[rev-vdW-DF2] adsorbed cyclo-C(CHC)CHCHCHCHCH on the (111) surface of molybdenum (remark: this method missed its lab check): formation energy (against CH4(g) and H2(g)) = 6.26 eV